First-principles data

Calculations on Pd3Bi (P6_3/mmc) with DFT (r2SCAN) yield an ε1 at 633 nm of -7.5 and a dielectric loss factor ε″ at 633 nm wavelength of 24. Calculations on La4SbAsS2 (P2/m) with r2SCAN+rVV10 yield an ε1 at 633 nm of 6.7 and a dielectric loss factor ε″ at 633 nm wavelength of 4.1.